Simulation summary

Q: What does HSE06 give for tetragonal (P42/nmc) ZrO2 with In on 6.25% of the cation sites and Ta on 6.25% of the cation sites (stress-free, one quasi-random Zr28In2Ta2O64 cell) (remark: not checked against measurements)?
A: The calculated band gap (counting any defect levels) is 5.54 eV.

Q: What does r2SCAN+rVV10 give for a surface O atom (bonded to H, and to C of the adsorbate; accepting an H bond from O, donating an H bond to O; 0.6 Å above the adsorbate-free surface's top heavy atom) beside reacted CH2 (turned into CH3O (with OH from the slab, on Si)) on hydroxylated α-quartz SiO2(0001) (9.7 geminal OH/nm²) (coverage 0.70 per nm²) (remark: other products may be lower)?
A: The bond length O-H is 0.97 Å, the bond length O-C (to the adsorbate) is 1.43 Å, the hydrogen-bond length from H to its acceptor (donated to O) is 1.88 Å and the hydrogen-bond length from H to its acceptor (accepted from O) is 1.61 Å.

Task: estimate the r2SCAN+rVV10 on rescaled PBEsol geometries result for the close-packed B-type step (triangular microfacet) on the N-terminated (111) surface of TiN (Fm-3m) (unreconstructed, one layer high, from the vicinal (332) surface with terraces 13.8 Å wide, lowest-energy edge termination in PBEsol at midway chemical potentials, whose least coordinated atom is N with 3 neighbours, with 0.67 fewer N atoms per period than the crystal and its terraces would have) (remark: this method missed its lab check; a single point with large forces left, so relaxing it would change the energy; the unreconstructed terrace may be unstable against steps).
Answer: step formation energy per period (chemical potentials midway between the pure elements' limits) -318 meV, step formation energy per length (chemical potentials midway between the pure elements' limits) -106.2 meV/Å, step formation energy per period (Ti-rich, at pure Ti's chemical potential) -1682 meV and step formation energy per period (N-rich, at pure N's chemical potential) 1046 meV

Task: estimate the PBEsol + Landauer transport result for Zn at the Σ9 (221)[1-10] symmetric tilt grain boundary in fcc Cu (substituting for Cu, 1.3 solute atoms per nm²) (remark: the same calculation in r2SCAN missed its lab check on pure metals' clean boundaries; may not be converged).
Answer: specific resistance added to the clean boundary's -0.007 fΩ m², specific resistance 0.240 fΩ m², mean electron reflection probability 21.5 % and Landauer conductance per area 0.8953 ×10¹⁵ S/m²

Q: What does r2SCAN on an unrelaxed geometry taken from a crystal give for gaseous Zr(C7H7)(C5H5) (C7H7 has SMILES C1=CC=C[CH-]C=C1) (from the crystal with space group Pnma, 4 formula units per primitive cell)?
A: The energy of the S = 1 state relative to the S = 0 state is 185 kJ/mol.

Task: estimate the PBE0-D3(BJ) result for the gas-phase reaction MoCl3 → MoCl2 + Cl.
Answer: reaction enthalpy at 298 K 385.0 kJ/mol and reaction entropy at 298 K and 1 bar 135 J/(mol K)

Q: What does harmonic transition-state theory on r2SCAN+rVV10//rev-vdW-DF2 give for H loss from CHNH* to give HCN* and H* on the Si-terminated (210) facet of HfSi (axis convention b < c < a) (remark: the same calculation in rev-vdW-DF2 missed its lab check on barriers)?
A: The log10 of the forward rate constant in s⁻¹ (200 °C) is 0.2, the log10 of the forward rate constant in s⁻¹ (300 °C) is 2.6, the log10 of the forward rate constant in s⁻¹ (400 °C) is 4.2 and the log10 of the backward rate constant in s⁻¹ (300 °C, per site at unit coverages) is 2.8.

Task: estimate the ωB97M-V//ωB97X-D3(BJ) result for the gas-phase dissociative ionization e⁻ + NbI4 → NbI3⁺ + I + 2 e⁻ (remark: not checked against measurements; includes a large, rough spin-orbit shift).
Answer: thermochemical threshold energy at 0 K 10.25 eV

Task: estimate the HSE06 result for ε-Cu3Sn (Pmmn) (r2SCAN structure, axes a < c < b).
Answer: mean Fermi velocity 13.0 ×10⁵ m/s

Task: estimate the a mean-field microkinetic model on rev-vdW-DF2 (worse than guessing on published processes) result for thermal ALD growth of Rh on the Rh(111) surface by alternating (η5-C5H5)Rh(η4-C4H6) and CH3CH2OH pulses (doses: 10 Pa for 2 s then 100 Pa for 10 s, with 5 s purges) (remark: this model missed its lab check; the precursor already loosens a ligand as it lands; the model has no sink for the precursor's carbon, so any that stays limits growth; no growth of Rh, with solid C favoured; that may be false, as this functional puts deposition too far uphill; not yet steady).
Answer: net Rh growth per cycle (400 °C) 0.0079 atoms/nm²

Task: estimate the RPBE//rev-vdW-DF2 result for CHCHCHC(ads) on CoSi2(111) with Si termination (remark: the same calculation in rev-vdW-DF2 missed its lab check).
Answer: formation energy (against CH4(g) and H2(g)) 6.24 eV

Task: estimate the HSE06 + Boltzmann transport with a constant relaxation time result for Ca3Au4 (R-3) (r2SCAN structure) (remark: the same calculation in r2SCAN missed its lab check on Hall coefficients for a constant mean free path).
Answer: ordinary weak-field Hall coefficient at 295 K (negative if electron-like) (field along a) -1.20 ×10⁻¹⁰ m³/C, ordinary weak-field Hall coefficient at 295 K (negative if electron-like) (field along c) -5.11 ×10⁻¹⁰ m³/C and ordinary weak-field Hall coefficient at 295 K (negative if electron-like) (averaged over directions) -2.51 ×10⁻¹⁰ m³/C

Q: What does ωB97M-V//ωB97X-D3(BJ) give for the gas-phase dissociation FeCl⁺ → Fe + Cl⁺ (remark: not checked against measurements)?
A: The dissociation energy at 0 K is 8.50 eV.

Q: What does harmonic transition-state theory on optB88-vdW//rev-vdW-DF2 give for splitting of chemisorbed CCCC(CF2)O into adsorbed CCCC(CF)O and a fluorine adatom on Al-terminated θ-CuAl2(001) (remark: the same calculation in rev-vdW-DF2 missed its lab check on barriers; the surface itself rearranges)?
A: The log10 of the backward rate constant in s⁻¹ (300 °C, per site at unit coverages) is -5.9.

Q: What does one-shot HSE06 on r2SCAN+rVV10 orbitals and geometries give for an unsupported orthorhombic TiO2(001) film (α-PbO2 type, Pbcn, 2 cation layers) (indexed on a 4.5 × 5.5 × 4.9 Å cell, bare) (remark: not checked against measurements; the film left that phase as it relaxed, and what it became depends on the search)?
A: The excess energy per surface area (mean of both faces, relative to the crystal) is 0.973 J/m².

Task: estimate the scalar-relativistic CCSD(T) result for the isolated neutral Xe–Re diatomic system (lowest electronic state found, classical scattering by the repulsive part of the potential, by centre-of-mass energy) (remark: not checked against measurements).
Answer: momentum-transfer cross section (at 100 eV) 5.99 Å², momentum-transfer cross section (at 300 eV) 3.86 Å², momentum-transfer cross section (at 1000 eV) 2.20 Å² and momentum-transfer cross section (at 3000 eV) 1.23 Å²

Q: What does r2SCAN+rVV10 give for the etch step (*Si)2(*SiH)SiBr + HCl(g) → (*Si)2SiBrCl + *SiH2 (HCl breaking the Si-Si dimer bond) on Si(100)-(2×1), with one H on each dimer atom (1.18 nm² cell)?
A: The length of the new Si-Cl bond in the product is 2.07 Å and the length of the new Si-H bond in the product is 1.48 Å.

Q: What does LAK on r2SCAN geometries give for an H atom (neighbours In at 1.89 Å (which has 5 O), In at 2.24 Å (4 O); nearest O at 2.71 and 2.80 Å) at an O vacancy holding two H (charge +2; as one H on metal and a hydroxyl; the missing O was bonded to 2 In, 1 Ga and 1 Zn; nearest metals In at 2.1 Å, Zn at 2.2 Å, In at 2.2 Å, Ga at 2.4 Å and Ga at 3.7 Å) in amorphous mixed oxide of indium, gallium and zinc in the atomic proportions 10:1:1 (remark: such values missed their lab check, which had only other elements; a learned potential made the glass)?
A: The quadrupole coupling C_Q of ²H is 0.033 MHz and the field-gradient asymmetry η is 0.49.

Task: estimate the optB88-vdW//r2SCAN+rVV10 result for bis(ethylcyclopentadienyl)ruthenium adsorbed on a full inhibitor layer of aniline (bound by aniline + OH* → C6H6N* + H2O; 2.3 per nm²), less one molecule per cell, on hydroxylated monoclinic ZrO2(-111), with 4.5 bridging OH per nm² (1.33 nm² cell) (remark: not checked against measurements).
Answer: molecular adsorption energy (negative if bound) -1.46 eV

Q: What does r2SCAN on PBEsol geometries give for Si on Ag's site at the 1/2⟨110⟩ edge dislocation in Ag (Fm-3m) (Burgers vector 1/2⟨110⟩, line along ⟨112⟩, glide plane (111), one defect per 9.9 Å of line) (remark: this method missed its lab check)?
A: The binding energy to the dislocation (positive if they attract) is 0.24 eV.

Task: estimate the RPBE//rev-vdW-DF2 result for the reaction IrO(hfac)* → IrO* + hfac* on Ir(111) (hfac: hexafluoroacetylacetonate) (remark: this method puts whole depositions too far uphill).
Answer: reaction energy (each species adsorbed separately) -0.91 eV

Task: estimate the rev-vdW-DF2 result for Mo_Ni in NiAl(110) (Al/Ni-terminated, site depth 2.1 Å).
Answer: height of Mo above the clean surface's top atoms -2.03 Å, displacement of Mo from the lattice site 0.12 Å, distance from Mo to the nearest Al 2.56 Å, distance from Mo to the nearest Ni 2.79 Å, Bader charge of Mo -1.87 e and largest displacement of a host atom 0.16 Å

Task: estimate the HSE06 result for a vacancy of Ga in zinc-blende GaP (F-43m) (charge -2, spin 1/2, about C3v symmetry, nucleus: Ga with 4 P at 2.36 to 2.37 Å, 4.5 Å from the atom with the most spin, mean of 3 alike) (remark: the isotropic part lacks core polarization).
Answer: principal ⁶⁹Ga hyperfine value (smallest in size) -9.09 MHz, principal ⁶⁹Ga hyperfine value (middle in size) -9.43 MHz and principal ⁶⁹Ga hyperfine value (largest in size) -10.1 MHz

Q: What does DD-r2SCAN give for a Tc substitutional on Ga in beta-Ga2O3 (C2/m) (in its lowest form at each charge) (remark: the supercell may bias an open shell's anisotropy; not checked against measurements)?
A: The slope of the formation energy with tensile biaxial strain in the (001) plane (charge +2, Fermi level at the valence band top) is -28 meV/% and the slope of the formation energy with tensile strain under uniaxial stress along [100] (charge +2, Fermi level at the valence band top) is 17 meV/%.

Q: What does r2SCAN give for an In atom (bonded to 5 O; 2.68 Å from the defect) at interstitial H (charge -1; as a hydroxyl; nearest metals Zn at 2.4 Å, Ga at 2.4 Å, Zn at 2.5 Å, In at 2.7 Å and In at 2.8 Å) in InGaZnO4 (amorphous) (remark: not checked against measurements; a learned potential made the glass; metals trap two of the electrons, and in HSE06 such forms are almost never as stable as charge +1; without the cell's charged background, about 0.2 eV higher per unit of positive charge; with the core hole its sign may differ)?
A: The initial-state In 1s binding-energy shift (relative to its element's mean in the defect-free film) is 0.08 eV and the initial-state In 1s binding-energy shift (relative to the same atom without the defect) is -0.25 eV.

Q: What does r2SCAN+rVV10 give for polar orthorhombic Hf0.5Zr0.5O2 (space group 29) with cation-site Sr at 3.12% and compensating O vacancies on 1.56% of the O sublattice ((001) film at +2% biaxial strain, one quasi-random Zr16Hf15SrO63 cell) (remark: not checked against measurements)?
A: The mean static permittivity (at fixed strain) is 25.7, the static permittivity normal to the film (at fixed strain) is 26.9, the mean optical permittivity is 4.83, the static permittivity along the long axis a (at fixed strain) is 21.7, the static permittivity along b (at fixed strain) is 28.5 and the static permittivity along the polar axis c (at fixed strain) is 26.9.

Q: What does r2SCAN + T-matrix and Boltzmann transport give for a substitutional Mo impurity in Ge (neutral, 2 unpaired electrons, 1e20 defects/cm³) (remark: this method missed its lab check; leaves out scattering by the defect's spin or reorientation)?
A: The lattice thermal conductivity at 300 K (with only the defect's mass change) is 58.1 W/(m K) and the lattice thermal conductivity at 300 K (with only the defect's force-constant change) is 42.0 W/(m K).

Task: estimate the r2SCAN with half a core hole result for an O atom (of a hydroxyl; neighbours In at 2.18 Å (which has 6 O), In at 2.18 Å (5 O), In at 2.57 Å (6 O); H at 0.970 Å; 0.97 Å from the defect) at interstitial H (charge +1; as a hydroxyl; nearest metals In at 2.6 Å, In at 2.6 Å, In at 2.8 Å, In at 2.8 Å and In at 3.5 Å) in In2O3 (amorphous) (1 eV broadening, energy scale calibrated to ZnO's measured peak) (remark: not checked against measurements; a learned potential made the glass).
Answer: peak cross-section of the O K-edge absorption (1st of 2 peaks) 1.50 Mb and peak cross-section of the O K-edge absorption (2nd of 2 peaks) 0.90 Mb

Task: estimate the r2SCAN+rVV10 result for a vacuum-separated Hf0.5Zr0.5O2 (010) slab containing 6 cation layers and constructed from the monoclinic structure (space group P21/c) (Hf and Zr in alternate planes, bare) (remark: not checked against measurements).
Answer: mean bond length of O bound to 2 cations (at the surface) 1.98 Å, mean Bader charge of O bound to 2 cations (at the surface) -1.24 e, mean bond length of O bound to 4 cations (at the surface) 2.23 Å and mean Bader charge of O bound to 4 cations (at the surface) -1.37 e

Q: What does r2SCAN give for cleavage along the (110) plane of NiSi2 (Fm-3m) (fluorite-type structure, cut between atomic planes 1.90 Å apart, with Ni and Si outermost on both sides)?
A: The rigid separation energy (at a rigid opening of 1.4 Å) is 2.230 J/m², the rigid separation energy (at a rigid opening of 1.9 Å) is 2.481 J/m², the rigid separation energy (at a rigid opening of 2.6 Å) is 2.643 J/m², the rigid separation energy (at a rigid opening of 3.6 Å) is 2.725 J/m² and the rigid separation energy (rigidly separated, far apart) is 2.758 J/m².

Q: What does ωB97X-D3(BJ) give for the product-side complex on the gas-phase ligand-exchange pathway from RhCl(PF3)2 + Si2H6 to RhH(PF3)2 + SiH3SiH2Cl (singlet)?
A: The Si-Cl distance (bond that the reaction forms) is 2.06 Å and the Si-Cl Mayer bond order (bond that the reaction forms) is 1.12.

Q: What does r2SCAN-D4/SMD//B3LYP-D4 give for the reaction between HF and Zn(OH)(OSn(OH)3)(H2O)2 in water yielding SnF(OH)3 and Zn(OH)2(H2O)2 (undissociated molecules at 1 mol/L in pure water, no explicit solvent) (remark: checked against only a few measurements; the continuum hydrates HF too weakly)?
A: The Gibbs energy of reaction at 25 °C is -22.7 kJ/mol.